Calculated properties

Si: silicon with 1 As and 1 Sb added, and 3 Si removed, in charge state −1, structure 30fdce
functional: PBEsol
energy relative to the starting structure: -0.48 eV